- gas-phase reaction BiMe → Bi + Me: ωB97M-V//PBE0-D3(BJ) (remark: not checked against measurements) bond dissociation enthalpy at 298 K 170.1 kJ mol⁻¹, Gibbs free energy change of the reaction at 298 K and 1 bar 137 kJ mol⁻¹, Gibbs free energy change of the reaction at 500 K and 1 bar 115 kJ mol⁻¹, Gibbs free energy change of the reaction at 700 K and 1 bar 92 kJ mol⁻¹
- free-standing (100) film of 5 cation layers cut from body-centred tetragonal (P42/mnm) AlN, indexed on a 5.3 × 5.3 × 3.1 Å cell, bare: r²SCAN+rVV10 (remark: the same calculation in HSE06 missed its lab check; the k-mesh can miss a band edge) depth of the bulk valence band maximum below the average of the two surface vacuum levels 6.22 eV
- gaseous SnMe(NMe2)2, name: bis(dimethylamido)(methyl)tin: ωB97X-D3(BJ) lowest Hirshfeld spin population of any NMe2 ligand 0.14, highest dimethylamido-group spin population (Hirshfeld) 0.21
- SiOCH model surface of methylated a-SiO2 (2.8 Si-CH3/nm², 1.4 OH/nm²), reaction O-H* + MoOCl4 → O-MoCl4(OH)*, 1.45 nm² cell, gas at 10 Pa: transition-state theory on r²SCAN+rVV10 (remark: this method missed its lab check on sticking probabilities; one patch of a glass that a learned potential made; the slab may have a lower form; with estimated vibrations) log10 of the frequency factor for reaction of the adsorbed molecule in s⁻¹ at 250 °C 12.6, log10 of the rate constant from the adsorbed state in s⁻¹ at 250 °C 0.3
- Al adatom defect on a suspended 1T-HfS2 monolayer: rev-vdW-DF2 (remark: a shallow level, mostly set by the cell's size; depends on the cell's size; such values missed their lab check) (+/0) defect level above the top of the valence band 0.99 eV, (+/0) defect level below the bottom of the conduction band 0.23 eV, defect level ε(+1/0) with respect to the vacuum level -5.53 eV
- gas-phase dissociative electron attachment e⁻ + Ir(allyl)(CO)2 → Ir(CO)2 + allyl⁻: PBE0-D3(BJ)//ωB97X-D3(BJ) (remark: not checked against measurements) minimum energy thermochemically required for the reaction at 0 K 3.05 eV
- amorphous In-Ga-Zn oxide (In:Ga:Zn = 10:1:1), O atom (bonded to 3 In and 1 Zn; 3.04 Å from the defect) at interstitial H (charge -1; as H on metal; nearest metals In at 1.7 Å, In at 2.2 Å, Zn at 2.3 Å, Zn at 3.4 Å and In at 3.5 Å): HSE06 on r²SCAN geometries (remark: such values missed their lab check; a learned potential made the glass; usually not the lowest form at this charge; includes a lasting rearrangement of the glass) nuclear quadrupole coupling constant C_Q of ¹⁷O 2.16 MHz
- rutile TiO2 with 1 Sr for Ti and 2 Ta for Ti in 8 formula units, lowest arrangement found, stress-free, space group Cm, the ideal rutile cell's axes a ≤ b: PBEsol (remark: not checked against measurements) lattice parameter a 4.959 Å, b-axis length 4.959 Å, lattice parameter c 3.053 Å, volume per formula unit 37.16 Å3, maximum angular distortion of the unit cell from 90° 8.1 degrees
- a-InGaZnO4 (cooling rate 3 K/ps), O atom (neighbours Ga at 1.87 Å (which has 5 O), Zn at 2.05 Å (4 O), In at 2.14 Å (6 O), Zn at 2.17 Å (5 O); 3.65 Å from the defect) at interstitial H (charge -1; as H on metal; nearest metals In at 1.9 Å, Zn at 1.9 Å, Zn at 2.5 Å, In at 3.2 Å and In at 3.3 Å): HSE06 on r²SCAN geometries (remark: such values missed their lab check; a learned potential made the glass; usually not the lowest form at this charge; includes a lasting rearrangement of the glass; the sign means little, as η is near 1) nuclear quadrupole coupling constant C_Q of ¹⁷O 3.62 MHz, η_Q 0.95
- reaction Sc(N(CH3)2)* + H* → Sc* + HN(CH3)2* on Al/Sc-terminated Al3Sc(111): rev-vdW-DF2 (remark: this method missed its lab check; the saddle is only one stage's, and another may be higher; DFT didn't follow the whole path) E_TS − E_IS, with the reactants adsorbed separately as the initial state 1.23 eV
- decomposition of *Al(CH3)3 to *Al(CH3)2 and *CH3 over Al-terminated θ-CuAl2(001) already covered by 21.9 Cu adatoms per nm², 1.46 nm² cell: harmonic transition-state theory on r²SCAN+rVV10//rev-vdW-DF2 (remark: the same calculation in rev-vdW-DF2 missed its lab check on clean surfaces' barriers; the surface itself rearranges; the layer rearranges into a lower form than its reference; an adsorbed state may be short-lived; the layer has a lower arrangement that the search missed; the barrier may be too high, as the path starts above the reactants' lowest state; counts from the reactant's rearranged layer; the top may be too high, as its layer is in a higher form than the reactant's; the layer is metastable; the products may have a lower form, or attract) 300 °C reverse rate constant per site at unit coverages, log10(k/s⁻¹) 9.1
- Ga diffusion along the Σ7 (321)[-111] symmetric tilt grain boundary in fcc Al: r2SCAN (remark: this method missed its lab check) activation energy for migration of the Ga–vacancy pair on Al sites along [-111] 0.58 eV, activation energy for migration of the Ga–vacancy pair on Al sites along [1-45] 0.58 eV